{"formula": "In₃Se₂S₂", "sg": "C2/m", "xc": "DFT (r2SCAN)", "spread of the superconducting gap over the Fermi surface in r2SCAN, with any correction for spin-orbit coupling [%]": 52, "London penetration depth without defects in r2SCAN, with any correction for spin-orbit coupling [nm]": 75, "coherence length without defects in r2SCAN, with any correction for spin-orbit coupling [nm]": 228, "product of λ and the phonons' mean square energy in r2SCAN, with any correction for spin-orbit coupling [meV²]": 150, "logarithmic mean energy of the phonons that couple in r2SCAN, with any correction for spin-orbit coupling [meV]": 11.9}
{"formula": "ScTi₂N₂", "sg": "Immm", "xc": "DFT (r2SCAN)", "spread of the superconducting gap over the Fermi surface in r2SCAN, with any correction for spin-orbit coupling [%]": 109, "London penetration depth without defects [nm]": 61, "coherence length without defects in r2SCAN, with any correction for spin-orbit coupling [nm]": 86, "product of λ and the phonons' mean square energy in r2SCAN, with any correction for spin-orbit coupling [meV²]": 1069, "logarithmic mean energy of the phonons that couple in r2SCAN, with any correction for spin-orbit coupling [meV]": 38.4}